According to PBEsol+SOC, the Fe1 Nb1 Ni2 (100) surface [I4/mmm] (5.4-Å-thick slab) has a magnetic moment of 0.54 μB/atom.

According to HSE, a (100) film of Pt2Pd3Zn2 (about 13 Å thick (on the ordered crystal's own axes), with Ni for the outermost Pd) has a magnetic moment of 0.10 μB/atom.

At the r²SCAN level, Fe4 Ga2 Ni1 [C2/m] shows a magnetic moment of 1.44 μB/atom.

According to HSE, the Co5 Fe1 Ga4 (110) surface [P4/mmm] (4.0-Å-thick slab) has a magnetic moment of 1.11 μB/atom.

At the BEEF-vdW level, Fe5 Mn1 Pd2 Ti8 [I4/mmm] shows a magnetic moment of 0.02 μB/atom.

At the HSE level, a (110) film of Co1 La1 P2 Pd1 (thickness ≈ 8 Å, indexed as {100} in the underlying tetragonal cell, Fe substituted for the outermost Co) shows a magnetic moment of 0.21 μB/atom.

According to r²SCAN, the Ca1 Co4 In6 (001) surface [I-42m] (9.5-Å-thick slab) has a magnetic moment of 0.52 μB/atom.

At the rev-vdW-DF2+SOC level, Ir1 Ni3 [P4/mmm] shows a magnetic moment of 0.31 μB/atom.

According to GGA-PBEsol, EuCu2Si2 [I4/mmm] has a magnetic moment of 1.34 μB/atom.

According to DFT-LDA, the Co3 Ni2 (10-11) surface [R-3m] (4.2-Å-thick slab) has a magnetic moment of 1.30 μB/atom.

According to TASK, the F6 K1 Rh1 (11-20) surface [R-3m] (7.5-Å-thick slab) has a magnetic moment of 0.25 μB/atom.

At the GGA-PBEsol level, the (11-20) surface of NaFeH3 [P63/mmc] (10.0 Å film) shows a magnetic moment of 0.34 μB/atom.

At the r²SCAN+D3(BJ) level, a sheet of ErHCl [R-3m] (2 layers) shows a magnetic moment of 0.95 μB/atom.

At the DFT-LDA level, Fe1 Ge1 Mn1 [Pmmn] shows a magnetic moment of 1.59 μB/atom.

According to LDA (VWN), the Mn1 Si2 (001) surface [I4/mmm] (7.3-Å-thick slab) has a magnetic moment of 0.00 μB/atom.

At the GGA-PBEsol level, a (100) film of Ca1 Ir1 P1 (slab thickness of about 8 Å, indexed in the ordered cell, Ca atoms nearest the surface replaced with Ba) shows a magnetic moment of 0.01 μB/atom.

At the r²SCAN+rVV10 level, the Ba3 Mn1 N3 (0001) surface [P6_3/m] (10.9-Å-thick slab) shows a magnetic moment of 0.14 μB/atom.

According to HSE03, the Co2 Ni2 Pt1 (110) surface [I4/mmm] (7.3-Å-thick slab) (remark: doubtful: the run may have ended in a false, metastable or unconverged electronic or spin state) has a magnetic moment of 1.23 μB/atom.

At the HSE level, a (001) film of As1 Fe1 (approximately 9 Å thick, with Sb on the outermost As sites) shows a magnetic moment of 1.16 μB/atom.

At the r²SCAN level, Mn2Rh3Sb [P-3m1] shows a magnetic moment of 1.67 μB/atom.

According to GGA-PBEsol, a (010) film of Fe2P2O7 (about 12 Å thick, with Co for the outermost Fe) has a magnetic moment of 0.67 μB/atom.

According to r²SCAN, PtCo2CuAl4 [I4/mmm] has a magnetic moment of 0.28 μB/atom.

According to GGA-PBEsol, the Co1 Eu1 Ge3 (100) surface [I4mm] (6.4-Å-thick slab) has a magnetic moment of 1.36 μB/atom.

According to DFT-LDA, the Cs2 Ni1 Rh2 S4 (110) surface [Fmmm] (7.6-Å-thick slab) has a magnetic moment of 0.07 μB/atom.